DFT results

At the PET-MAD-S 1.6 (machine-learned potential) level, Zr4AlN3 in P63/mmc (on the lattice of Ti4AlN3) shows a lowest optical phonon at the zone centre (negative if imaginary) of 68.14 cm⁻¹.